{"formula": "YAsSe2Te", "case": "two-dimensional crystal", "xc": "PBEsol", "remark": "doubtful", "EA [eV]": 5.67}
{"formula": "ZrSSe", "case": "sheet", "xc": "PBEsol", "remark": "doubtful", "EA [eV]": 5.19}
{"formula": "Zr2S3Se", "case": "sheet", "xc": "PBEsol", "EA [eV]": 5.35}
{"formula": "GeO (germanium monoxide)", "case": "two-dimensional crystal", "xc": "PBE", "EA [eV]": 3.22}
{"formula": "PbO (lead(II) oxide)", "case": "two-dimensional crystal", "xc": "PBE", "EA [eV]": 2.02}
{"formula": "Mo3SSe3Te2", "case": "sheet", "xc": "PBEsol", "remark": "doubtful", "EA [eV]": 3.85}
{"formula": "HfSnS4", "case": "sheet", "xc": "HSE03", "EA [eV]": 6.16}
{"formula": "WSeTe", "case": "two-dimensional crystal, strained -1.2% along both in-plane axes", "xc": "PBEsol", "EA [eV]": 3.53}
{"formula": "BiSbS3", "case": "two-dimensional crystal, -0.75% in-plane uniaxial strain perpendicular to the shortest lattice vector", "xc": "LDA", "remark": "doubtful", "EA [eV]": 5.22}
{"formula": "Bi2Sb2Se3TeS2", "case": "two-dimensional crystal", "xc": "PBEsol", "remark": "doubtful", "EA [eV]": 5.15}
{"formula": "Sb2S3 (antimony trisulfide)", "case": "two-dimensional crystal, uniaxial Δa/a_0 = +1.6% at fixed transverse dimensions, with a the shortest lattice vector", "xc": "HSE06@PBE", "EA [eV]": 5.12}
{"formula": "SnSSe", "case": "two-dimensional crystal, keeping the TiSSe lattice", "xc": "HSE03", "remark": "doubtful", "EA [eV]": 4.35}